Simulation summary

TASK run on Cu_Ga-H complex near the a-SiO2/a-InGaZnO4 interface, 2.8 Å deep in a-InGaZnO4, measured from interface 1 (remark: one site in one model; one charge is only metastable; the glass itself may hold the carrier; involves a charge at which the stack's own anions bond to each other; not checked against measurements) finished: transition level above valence band of amorphous InGaZnO4 (+2/+1) = -0.42 eV, transition level above valence band of amorphous InGaZnO4 (+2/0) = -0.07 eV